Computed values

## intermetallic LuZnSn2 [P4/nmm]
r2SCAN meta-GGA results
TCR at 300 K: 0.34 % per K
resistivity ρ at T = 77 K: 5.6 μΩ cm
300 K resistivity of a 8 nm line along the most conductive of the three axes: 39 μΩ cm
current-weighted carrier mean free path ℓ (300 K): 6.0 nm
Drude relaxation time at 300 K: 6.1 fs
electronic thermal conductivity from the Wiedemann–Franz law at 300 K: 28 W/m·K